First-principles data

formula & case & functional & remark & Al 2p3/2 core-level shift with respect to the substrate line [eV] \\
\hline
α-Al₂O₃(11̄02) after hydroxylation, with 4.1 OH/nm² in terminal and 4.1 OH/nm² in bridging positions & surface Al atom (bonded to 5 O, and to S of the adsorbate; 1.6 Å below the adsorbate-free surface's top heavy atom) beside intact adsorbed EtSH, adsorbate coverage of 0.82 per nm² & HSE06 ΔSCF on r²SCAN+rVV10 geometries & its lab check passed, but had no case like this; at best metastable, as a reacted form is lower & 0.13 \\
(0001) surface of AlN with three fluorine atoms for every four outermost aluminum atoms & surface Al atom (bonded to 3 N and F; 1.8 Å below the adsorbate-free surface's top heavy atom) beside intact adsorbed ZrCl4, adsorbate coverage of 1.00 per nm² & PBEsol ΔSCF on r²SCAN+rVV10 geometries & its lab check passed, but had no case like this; the slab has an unscreened polarization field; the slab's own field lowers the top's lines by roughly 0.55 eV against the substrate's; a bond of the surface opens & 0.78 \\